Ag2BeSnTe4 in I-42m, (112) surface | r²SCAN | surface energy σ: 0.31 J m-2
La3YO6 in Ia-3, (110) slab | r²SCAN | surface energy σ: 0.96 J m-2
La3AlC in Pm-3m, (211) slab | r2SCAN+rVV10 | surface energy σ: 1.00 J m-2
Ca2Pd6Sb in R-3m, (10-11) slab | r²SCAN | surface energy σ: 1.13 J m-2
hcp Y, (20-21) slab | r²SCAN | surface energy σ: 1.04 J m-2
BaAs3 in C2/m, (22-1) slab | r2SCAN+rVV10 | surface energy σ: 0.71 J m-2
Al2CS in I-42d, (112) surface | r²SCAN | surface energy σ: 1.57 J m-2
Th2Ni5B4 in C2/m, (11-1) surface, no spin | r²SCAN | surface energy σ: 2.00 J m-2
La2Ir2In in C2/c, (010) slab | r²SCAN | surface energy σ: 0.97 J m-2
CaNi2F6 in P-31m, (11-22) slab | r²SCAN | surface energy σ: 0.77 J m-2
RhSn8Ge15O48 in P1, (-111) surface | r²SCAN | surface energy σ: 0.92 J m-2
TiFe5 in F-43m, (110) slab | r²SCAN | surface energy σ: 2.47 J m-2
BiGa3(NO2)4(NO3)16 in I-4, (211) surface | r2SCAN+rVV10 (remark: may be polar) | surface energy σ: 0.26 J m-2
Mn3Fe2 in R-3m, (10-14) slab | r²SCAN | surface energy σ: 1.80 J m-2
La4Mg3O9 in Cc, (001) slab | r²SCAN (remark: may be polar) | surface energy σ: 1.00 J m-2
Cu3Al in P4/nmm, (104) surface | r²SCAN | surface energy σ: 1.45 J m-2
Y3MnCo8 in R3m, (01-12) slab | r²SCAN | surface energy σ: 1.62 J m-2
Sm3Au3Sb4 in I-43d, (310) slab | r²SCAN (remark: may be polar) | surface energy σ: 1.01 J m-2
MgAu7 in Fm-3m, (111) slab | r2SCAN+rVV10 | surface energy σ: 1.17 J m-2
TiNb7 in I4/mmm, (116) slab | r²SCAN | surface energy σ: 2.25 J m-2
Dy5Hg2Sn in I4/mcm, (100) slab | r²SCAN | surface energy σ: 1.12 J m-2
TaBeB in P63/mmc, (20-23) surface | r²SCAN | surface energy σ: 3.65 J m-2
wurtzite-derived Zn2SbN3, (310) slab | r²SCAN | surface energy σ: 1.57 J m-2
CuBe15O16 in Cm, (041) slab | r²SCAN | surface energy σ: 1.38 J m-2